Simulation summary

ZrN [Fm-3m], tensile loading in the [100] direction, uniaxial stress state
functional: r²SCAN
remark: past the first instability in r2SCAN
length of the most stretched Zr–N bond at 10% tensile strain: 2.522 Å
length of the most stretched Zr–N bond at 12.5% tensile strain: 2.580 Å
length of the most stretched Zr–N bond at 15% tensile strain: 2.637 Å